gaseous Sn(SiMe3)Cl3, name: trichloro(trimethylsilyl)tin by binary-encounter-Bethe (BEB) theory on Hartree-Fock orbitals with an ωB97M-V threshold (remark: not checked against measurements) => total electron-impact ionization cross section at 10 eV 0.0314 Å², total electron-impact ionization cross section at 12 eV 0.387 Å², total electron-impact ionization cross section at 15 eV 2.68 Å², total electron-impact ionization cross section at 20 eV 8.42 Å², total electron-impact ionization cross section at 30 eV 16.4 Å², total electron-impact ionization cross section at 50 eV 22.7 Å²
YAu (space group Cmcm, #63), r2SCAN cell and atomic positions, with b > c > a by HSE06 + Boltzmann transport with a constant relaxation time (remark: the same calculation in r2SCAN missed its lab check on Hall coefficients for a constant mean free path; the mean Hall coefficient's sign depends on the scattering that is assumed) => ordinary weak-field Hall coefficient at 295 K (negative if electron-like) (field along a) -5.50 ×10⁻¹⁰ m³/C, ordinary weak-field Hall coefficient at 295 K (negative if electron-like) (field along b) 0.467 ×10⁻¹⁰ m³/C, ordinary weak-field Hall coefficient at 295 K (negative if electron-like) (field along c) 5.67 ×10⁻¹⁰ m³/C, ordinary weak-field Hall coefficient at 295 K (negative if electron-like) (averaged over directions) 0.212 ×10⁻¹⁰ m³/C